DFT results

crystal & symmetry & system & method & atomic volume [Å³/atom] \\
\hline
Zn2SSe & P3m1 & -2.25% uniaxial strain along [0001] & Stillinger-Weber (force field) & 21.3 \\
In4TeSe2S & P3m1 & - & PBE+D3 & 30.7 \\
Li$_2$NbSbO$_6$ & R3 & - & SevenNet-l3i5 (machine-learned potential) & 11.8 \\
TaVSe$_5$ & I4mm & - & DFT-PBEsol & 36.1 \\